First-principles data

Calculations on an In atom (bonded to 6 O; to 5 O without the defect; 3.36 Å from the defect) at an O vacancy (charge +2; the missing O was bonded to 1 In, 1 Ga and 1 Zn; nearest metals Zn at 2.0 Å, Ga at 2.3 Å, In at 2.5 Å, Ga at 3.1 Å and Ga at 3.3 Å) in amorphous InGaZnO4 with HSE06 on r2SCAN geometries (remark: such values missed their lab check, which had only other elements; a learned potential made the glass) yield a quadrupole coupling C_Q of ¹¹⁵In of 133 MHz.
Calculations on an In atom (bonded to 5 O; to 4 O without the defect; 3.12 Å from the defect) at interstitial H (charge +1; as a hydroxyl; nearest metals In at 2.8 Å, Ga at 2.9 Å, In at 2.9 Å, In at 3.1 Å and In at 3.1 Å) in a-InGaO (In:Ga = 3:1) with r²SCAN (remark: such values missed their lab check, which had only other elements; a learned potential made the glass; includes a lasting rearrangement of the glass; the sign means little, as η is near 1) yield a quadrupole coupling C_Q of ¹¹⁵In of -108 MHz and a field-gradient asymmetry η of 1.
Calculations on an In atom (bonded to 6 O; 2.93 Å from the defect) at an O vacancy holding two H (charge +2; as one H on metal and a hydroxyl; the missing O was bonded to 3 In and 1 Ga; nearest metals In at 2.2 Å, In at 2.2 Å, In at 2.3 Å, Ga at 2.4 Å and In at 3.1 Å) in a-In–Ga–Zn–O with cation ratio In:Ga:Zn = 4:1:1 with LAK on r2SCAN geometries (remark: such values missed their lab check, which had only other elements; a learned potential made the glass) yield a quadrupole coupling C_Q of ¹¹⁵In of 218 MHz.
Calculations on an In atom (bonded to 6 O at 2.12 to 2.44 Å) in a-In–Ga–Zn–O with cation ratio In:Ga:Zn = 5:1:3 (quenched structure 3, no defects) with HSE06 on r2SCAN geometries (remark: such values missed their lab check, which had only other elements; a learned potential made the glass) yield a quadrupole coupling C_Q of ¹¹⁵In of 211 MHz.